DFT results

When CaLaY2Bi4 (No. 10) is calculated with r2SCAN+rVV10, the avg. Im ε_inter for λ from 800 to 2500 nm is 15.
We ran r²SCAN on Ba3Pd4As4 (C2/m) and found that its avg. Im ε_inter for λ from 800 to 2500 nm is 19.
When Y3Mg3CuGe2 (No. 189) is calculated with r²SCAN, the avg. Im ε_inter for λ from 800 to 2500 nm is 22.
We ran r²SCAN on LaCu2GeP (No. 129) and found that its avg. Im ε_inter for λ from 800 to 2500 nm is 20.
When Ba3Pt8In (No. 160) is calculated with r²SCAN, the avg. Im ε_inter for λ from 800 to 2500 nm is 25.
When BaIrAuSb2 (No. 129) is calculated with r2SCAN+rVV10, the avg. Im ε_inter for λ from 800 to 2500 nm is 20.
We ran r²SCAN on SrAu10Al2 (No. 69) and found that its avg. Im ε_inter for λ from 800 to 2500 nm is 58.
We ran r2SCAN+rVV10 on SrLa2Te3 (Immm) and found that its avg. Im ε_inter for λ from 800 to 2500 nm is 5.6.
We ran r²SCAN on Sr2PdCu4Sb3 (No. 115) and found that its avg. Im ε_inter for λ from 800 to 2500 nm is 16.
When YNiRuB2 (I-4m2) is calculated with r²SCAN, the avg. Im ε_inter for λ from 800 to 2500 nm is 26.
When Y2Rh5B2Sb (No. 127) is calculated with r²SCAN, the avg. Im ε_inter for λ from 800 to 2500 nm is 27.
When CuAg4Au5 (No. 123) is calculated with r²SCAN, the avg. Im ε_inter for λ from 800 to 2500 nm is 9.2.